Simulation summary

| Formula | Symmetry | Method | Barycentre of the filled part of the Se 4p band referenced to the valence band edge E_v [eV] |
|---|---|---|---|
| Rb2CaUSe4 | P2/m | r2SCAN+rVV10 | -2.37 |
| tetragonal RbLaSe4 | P4/nbm, #125 | r2SCAN+rVV10 | -2.69 |